DFT results

crystalline chromium/alumina was studied in r2SCAN with HSE06 band edges (remark: a learned potential made the glass; doubtful), where its hole barrier equals 4.198 eV.